DFT results

compound  space group  system  method  remark  midgap formation energy [eV]
NaCa$_{2}$Si$_{3}$O$_{8}$(OH)  #2  Ca-on-Na antisite defect, growth conditions giving the lowest defect formation energy  r2SCAN with HSE06 band edges  -  0.79
Zn2SnSiN4  Pmn21  O on N's site, site 2a at 0 0.68 0.33, in equilibrium with the phases into which the crystal would decompose  r2SCAN with HSE06 band edges  -  0.13
2H-barium nickelate  -  La at the Ba position, growth conditions giving the lowest defect formation energy  r2SCAN with HSE06 band edges  further charges may be stable  0.28
Ba3NF3  P21/m  S on F's site, site 2e at 0.65 0.25 0.61, in equilibrium with the phases into which the crystal would decompose  r2SCAN with HSE06 band edges  further charges may be stable  1.15
YScO$_{2}$Se  #11  Zr at the Sc position, growth conditions giving the lowest defect formation energy  r2SCAN with HSE06 band edges  further charges may be stable  -0.41
YAG (Y3Al5O12)  Ia-3d  Ti on Y's site, in the growth that favours it most  r2SCAN with HSE06 band edges  -  0.76
AgAlGe$_{2}$O$_{6}$  #15  Si at the Al position, in equilibrium with the host's decomposition products  r2SCAN with HSE06 band edges  further charges may be stable  0.83
anti-CdCl2-type Cs2O  R-3m  interstitial Cu, in the growth that favours it most  r2SCAN+rVV10 with HSE06 band edges  -  1.12
LiNbO3-type magnesium metastannate  -  Sn-on-Mg antisite defect, growth conditions giving the lowest defect formation energy  r2SCAN with HSE06 band edges  further charges may be stable  -1.71
Ti2SnO6  P-31m  Sb on Sn's site, in the growth that favours it most  r2SCAN with HSE06 band edges  -  -0.93
Ca4Nb2O9  P21/c  Ti on Nb's site, site 4e at 0.33 0.51 0.16, in the growth that favours it most  r2SCAN with HSE06 band edges  -  0.29
baghdadite (Ca$_{3}$ZrSi$_{2}$O$_{9}$)  -  Ca-on-Zr antisite defect, growth conditions giving the lowest defect formation energy  r2SCAN with HSE06 band edges  -  0.35